First-principles data

Formula  Symmetry  System  Method  Remark  Isotropic ³³S hyperfine coupling a [MHz]  Axial ³³S hyperfine coupling b (A∥ = a + 2b) [MHz]
monoclinic HfO2  P2_1/c  nearest-neighbor S_O–Sc_Hf pair, charge 0, spin 1/2, on the O site with 3 Hf at a mean 2.08 Å, about C1 symmetry, nucleus: S with 2 O at 2.35 to 2.62 Å, 1 Sc at 2.41 Å and 3 Hf at 2.44 to 2.85 Å, part of the defect and with the most spin  r²SCAN on HSE06 geometries  this charge is never the stable one; the isotropic part lacks core polarization  55.6  55.7
β-Ga2O3  C2/m  nearest-neighbor Li_Ga–S_O pair, charge -1, spin 1/2, on the Ga site with 4 O at a mean 1.84 Å and the O site with 3 Ga at a mean 1.91 Å, about Cs symmetry, nucleus: S with 2 Ga at 2.30 Å and 1 Li at 2.37 Å, part of the defect and with the most spin  r²SCAN on HSE06 geometries  this charge is never the stable one; the isotropic part lacks core polarization  45.2  69.7